Calculated properties

compound	space group	case	theory	remark	result
wurtzite AlN	P63mc	Hf_{Al}-Ca_{Al}, charge state -1, total spin 1/2, approximate point group C1	DD-PBE0 on HSE06 geometries	-	total net spin on aluminum atoms 0.32 electrons; total net spin on calcium atoms 0.05 electrons; total net spin on hafnium atoms 0.31 electrons; total net spin on nitrogen atoms 0.32 electrons
α-Al2O3	R-3c	La on Al's site next to interstitial Cu, charge 0, spin 1/2, about C1 symmetry	DD-PBE0 on HSE06 geometries	this charge is never the stable one	total net spin on aluminum atoms 0.23 electrons; total net spin on copper atoms 0.28 electrons; total net spin on lanthanum atoms 0.08 electrons; total net spin on oxygen atoms 0.41 electrons
HfZrO4	Pc	Al on Zr's site next to La on Zr's site, polar orthorhombic phase, Hf and Zr in alternate (001) planes, charge -1, spin 1/2, about C1 symmetry	DFT-HSE06	this charge is never the stable one	total net spin on aluminum atoms -0.01 electrons; total net spin on hafnium atoms -0.01 electrons; total net spin on lanthanum atoms 0.02 electrons; total net spin on oxygen atoms 1.01 electrons; total net spin on zirconium atoms -0.01 electrons
rutile SnO2	P42/mnm	Al on Sn's site next to N on O's site, charge -1, spin 1/2, about C2v symmetry	PBEsol on HSE06 geometries	-	total net spin on aluminum atoms -0.01 electrons; total net spin on nitrogen atoms 0.87 electrons; total net spin on oxygen atoms 0.15 electrons; total net spin on tin atoms -0.01 electrons